DFT results

Compound & Space group & System & Theory & Remark & Result \\
\hline
ilmenite-type ZnGeO3 & R-3 & Cr substituting for Zn, 1 in 8 & DFT-r2SCAN & doubtful & theoretical maximum gap around the Fermi energy 1.738 eV \\
hexagonal Mg6CoSn2 & P-62m, No. 189 & Cu_Mg center (13-fold site), substituted fraction x = 1/18 & r2SCAN+rVV10 & - & DOS near EF (about ±0.4 eV) 0.404 states/eV per atom \\
Na2BeS2 & C2/c & - & DFT-HSE06 & - & a 8.132 angstrom; b lattice parameter 11.17 angstrom; lattice parameter c 5.505 angstrom \\
SrPd4Si & Pmma & - & PBEsol+SOC & - & DOS near EF (about ±0.4 eV) 0.345 states/eV per atom \\